Computed values

MnU$_{2}$O$_{6}$ in P4$_{2}$/mnm, no. 136
functional: r²SCAN+U, at 300 K with vibrations
r2SCAN+U volume at 300 K including vibrational effects: 14.26 Å^3/atom